DFT results

* cubic perovskite BiAlO3 in Pm-3m, input structure in space group R-3m: MACE-MPA-0 (machine-learned potential) V/N 11.0 A^3/atom
* Ag2PbSi in P63/mmc: revPBE V/N 23.5 A^3/atom